Calculated properties

When an isolated neutral Ba–Pt atom pair (lowest electronic state found, relative to the separate atoms) is calculated with scalar-relativistic LDA (remark: not checked against measurements; lacks spin-orbit coupling, which matters here), the potential energy of interaction with the atoms 1.2 Å apart is 127.6 eV, the potential energy of interaction with the atoms 1.3 Å apart is 78.80 eV, the potential energy of interaction with the atoms 1.4 Å apart is 47.86 eV, the potential energy of interaction with the atoms 1.5 Å apart is 28.01 eV, the potential energy of interaction with the atoms 1.6 Å apart is 15.18 eV and the potential energy of interaction with the atoms 1.8 Å apart is 1.608 eV.

When an isolated neutral He–Br atom pair (lowest electronic state found, relative to the separate atoms) is calculated with scalar-relativistic LDA (remark: not checked against measurements), the potential energy of interaction with the atoms 0.3 Å apart is 593.9 eV, the potential energy of interaction with the atoms 0.35 Å apart is 419.5 eV, the potential energy of interaction with the atoms 0.4 Å apart is 308.3 eV, the potential energy of interaction with the atoms 0.45 Å apart is 231.7 eV, the potential energy of interaction with the atoms 0.5 Å apart is 175.9 eV and the potential energy of interaction with the atoms 0.6 Å apart is 102.6 eV.

We ran scalar-relativistic r2SCAN on an isolated neutral Pd–I atom pair (lowest electronic state found, relative to the separate atoms) (remark: not checked against measurements) and found that its potential energy of interaction with the atoms 0.8 Å apart is 677.2 eV, its potential energy of interaction with the atoms 0.9 Å apart is 429.4 eV, its potential energy of interaction with the atoms 1 Å apart is 274.8 eV, its potential energy of interaction with the atoms 1.1 Å apart is 174.5 eV, its potential energy of interaction with the atoms 1.2 Å apart is 110.7 eV and its potential energy of interaction with the atoms 1.3 Å apart is 70.38 eV.

When an isolated neutral Na–Pt atom pair (lowest electronic state found, relative to the separate atoms) is calculated with scalar-relativistic PBE0 (remark: not checked against measurements; lacks spin-orbit coupling, which matters here), the potential energy of interaction with the atoms 1.5 Å apart is 9.554 eV, the potential energy of interaction with the atoms 1.6 Å apart is 5.767 eV, the potential energy of interaction with the atoms 1.8 Å apart is 1.681 eV, the potential energy of interaction with the atoms 2 Å apart is -0.420 eV and the potential energy of interaction with the atoms 2.2 Å apart is -1.598 eV.

We ran scalar-relativistic Hartree-Fock on an isolated pair of neutral Mo and Ir atoms (lowest electronic state found, relative to the separate atoms) (remark: not checked against measurements) and found that its potential energy of interaction with the atoms 0.35 Å apart is 10807.1 eV, its potential energy of interaction with the atoms 0.4 Å apart is 7416.5 eV, its potential energy of interaction with the atoms 0.45 Å apart is 5167.3 eV, its potential energy of interaction with the atoms 0.5 Å apart is 3653.0 eV, its potential energy of interaction with the atoms 0.6 Å apart is 1968.3 eV and its potential energy of interaction with the atoms 0.7 Å apart is 1135.5 eV.

We ran scalar-relativistic LDA on an isolated neutral B–K atom pair (lowest electronic state found, relative to the separate atoms) (remark: not checked against measurements) and found that its potential energy of interaction with the atoms 0.7 Å apart is 113.0 eV, its potential energy of interaction with the atoms 0.8 Å apart is 70.38 eV, its potential energy of interaction with the atoms 0.9 Å apart is 43.40 eV, its potential energy of interaction with the atoms 1 Å apart is 26.94 eV, its potential energy of interaction with the atoms 1.1 Å apart is 17.04 eV and its potential energy of interaction with the atoms 1.2 Å apart is 11.08 eV.

We ran scalar-relativistic Hartree-Fock on an isolated neutral Li–Ge atom pair (lowest electronic state found, relative to the separate atoms) (remark: not checked against measurements) and found that its potential energy of interaction with the atoms 0.7 Å apart is 81.12 eV, its potential energy of interaction with the atoms 0.8 Å apart is 50.47 eV, its potential energy of interaction with the atoms 0.9 Å apart is 32.86 eV, its potential energy of interaction with the atoms 1 Å apart is 22.33 eV, its potential energy of interaction with the atoms 1.1 Å apart is 15.73 eV and its potential energy of interaction with the atoms 1.2 Å apart is 11.37 eV.

When an isolated neutral B–Hf atom pair (lowest electronic state found, relative to the separate atoms) is calculated with scalar-relativistic PBE0 (remark: not checked against measurements; lacks spin-orbit coupling, which matters here), the potential energy of interaction with the atoms 1.3 Å apart is 7.862 eV, the potential energy of interaction with the atoms 1.4 Å apart is 4.068 eV, the potential energy of interaction with the atoms 1.5 Å apart is 1.570 eV, the potential energy of interaction with the atoms 1.6 Å apart is -0.086 eV and the potential energy of interaction with the atoms 1.8 Å apart is -1.982 eV.